Simulation summary

Calculations on HfCd (P4/nmm, no. 129) with r2SCAN yield a unscreened plasma energy of free electrons of 4.67 eV, a least unscreened plasma energy over polarisations of 4.10 eV, a lowest plasmon of 13.12 eV, a plasmonic quality −ε1/ε2 at 633 nm of 0.11, a sunlight absorbed by an opaque piece of 42 % and a daylight through a 10 nm film of 23 %.
With r2SCAN, we obtain for BaCa3Pt (Pm-3m, no. 221) a unscreened plasma energy of free electrons of 2.67 eV, a lowest plasmon of 7.12 eV, a plasmonic quality −ε1/ε2 at 633 nm of 0.41, a sunlight absorbed by an opaque piece of 49 %, a daylight through a 10 nm film of 48 % and a mean interband ε2 from 800 to 2500 nm of 21.